| Compound | System | Functional | Remark | Result |
|---|---|---|---|---|
| wet-etch reaction in which liquid water breaks the Si-Si bond of silicon modeled as a Si(OH)3-SiF3 cluster | +3 explicit H2O, pure H2O, associative | ωB97M-V/SMD//B3LYP-D4 | this method missed its lab check; the change with temperature is unreliable | Gibbs energy barrier at 80 °C (largest rise from the reactants or any minimum reached first) 59.5 kJ/mol; log10 of the Eyring rate per bond in s⁻¹ (80 °C, in pure water) 4.1; Gibbs energy barrier at 160 °C (largest rise from the reactants or any minimum reached first) 72.5 kJ/mol; log10 of the Eyring rate per bond in s⁻¹ (160 °C, in pure water) 4.2 |
| aqueous Ge(OGeH3)(OH)2-OGeH3 + HF2⁻ reaction (Ge–O cleavage, GeO2 cluster model) | 3 additional explicit H₂O, etchant at 1 mol L⁻¹, associative reaction path | ωB97M-V/SMD//B3LYP-D4 | this method missed its lab check; the change with temperature is unreliable | Gibbs energy barrier at 80 °C (largest rise from the reactants or any minimum reached first) 41.6 kJ/mol; log10 of the Eyring rate per bond in s⁻¹ (80 °C, 1 mol/L of etchant) 6.7 |
| the aqueous oxidation of the Si-Si bond of SiH-Si at a corner of a ten-atom cage cut from silicon and capped with H, as on a (111) face (a cluster model of silicon) by peracetic acid with HF | 3 further explicit waters, etchant at 1 mol/L, its parts already together, multistep oxidation | ωB97M-V/SMD//B3LYP-D4 | this method missed its lab check; the change with temperature is unreliable | Gibbs energy barrier at 80 °C (largest rise from the reactants or any minimum reached first) 128.7 kJ/mol; log10 of the Eyring rate per bond in s⁻¹ (80 °C, 1 mol/L of preassociated etchant) -6.2 |
| the aqueous cleavage of the Al-O bond of Al(OH)F(H2O)-OAl(OH)2(H2O) (a cluster model of Al2O3) by water | 3 further explicit waters, in pure water, hydrolysis | ωB97M-V/SMD//B3LYP-D4 | this method missed its lab check; the change with temperature is unreliable; the metal has fewer neighbors than in many solids, so may react far more easily than its film; the metal may hold too few waters; ωB97M-V's barriers on metals are below measured ones; forms with a further bridge, which can be much lower, were left out | Gibbs energy barrier at 80 °C (largest rise from the reactants or any minimum reached first) 47.2 kJ/mol; log10 of the Eyring rate per bond in s⁻¹ (80 °C, in pure water) 5.9; Gibbs energy barrier at 160 °C (largest rise from the reactants or any minimum reached first) 49.0 kJ/mol; log10 of the Eyring rate per bond in s⁻¹ (160 °C, in pure water) 7.0 |
| reaction of SiF3-OPO(OH)2 (cluster model of phosphosilicate glass) with water, assisted by H3PO4, that cleaves the Si-O bond in aqueous solution | 3 additional explicit H₂O, etchant at 1 mol L⁻¹, associative reaction path | ωB97M-V/SMD//B3LYP-D4 | this method missed its lab check; the change with temperature is unreliable | Gibbs energy barrier at 80 °C (largest rise from the reactants or any minimum reached first, even off the path) 44.9 kJ/mol; log10 of the Eyring rate per bond in s⁻¹ (80 °C, 1 mol/L of etchant) 6.2; Gibbs energy barrier at 160 °C (largest rise from the reactants or any minimum reached first, even off the path) 47.0 kJ/mol; log10 of the Eyring rate per bond in s⁻¹ (160 °C, 1 mol/L of etchant) 7.3 |
| the aqueous cleavage of the Al-N bond of Al(OH)2(H2O)-NHAl(OH)2(H2O) (a cluster model of AlN) by H2SO4 | 3 further explicit waters, etchant at 1 mol/L, its parts already together, a path on which the metal first binds the new group | ωB97M-V/SMD//B3LYP-D4 | this method missed its lab check; the change with temperature is unreliable; the metal has fewer neighbors than in many solids, so may react far more easily than its film; the metal may hold too few waters; ωB97M-V's barriers on metals are below measured ones; forms with a further bridge, which can be much lower, were left out | Gibbs energy barrier at 80 °C (largest rise from the reactants or any minimum reached first) 76.2 kJ/mol; log10 of the Eyring rate per bond in s⁻¹ (80 °C, 1 mol/L of preassociated etchant) 1.6; Gibbs energy barrier at 160 °C (largest rise from the reactants or any minimum reached first) 76.0 kJ/mol; log10 of the Eyring rate per bond in s⁻¹ (160 °C, 1 mol/L of preassociated etchant) 3.8 |
| aqueous cleavage of the Zn-O bond of Zn(OH)(H2O)2-OSn(OH)3 (a cluster model of an oxide of In, Ga, Zn or Sn, such as IGZO or ITO) by oxalic acid | 3 added explicit waters, c(etchant) = 1 mol/L, via initial addition of the new group to the metal | ωB97M-V/SMD//B3LYP-D4 | this method missed its lab check; the change with temperature is unreliable; the metal has fewer neighbors than in many solids, so may react far more easily than its film; the metal may hold too few waters; ωB97M-V's barriers on metals are below measured ones; forms with a further bridge, which can be much lower, were left out | Gibbs energy barrier at 80 °C (largest rise from the reactants or any minimum reached first) 9.7 kJ/mol; log10 of the Eyring rate per bond in s⁻¹ (80 °C, 1 mol/L of etchant) 11.4 |
| the aqueous cleavage of the Ge-Si bond of Ge(OH)-Si at a corner of a ten-atom cage cut from silicon and capped with H, as on a (111) face, with Si elsewhere (a cluster model of SiGe) by HF2⁻ | 3 further explicit waters, etchant at 1 mol/L, direct path with no adduct | ωB97M-V/SMD//B3LYP-D4 | this method missed its lab check; the change with temperature is unreliable; a lower path may exist; ωB97M-V's barriers for Ge and SiGe are far above those from measured etch rates | Gibbs energy barrier at 80 °C (largest rise from the reactants or any minimum reached first) 155.0 kJ/mol; log10 of the Eyring rate per bond in s⁻¹ (80 °C, 1 mol/L of etchant) -10.1 |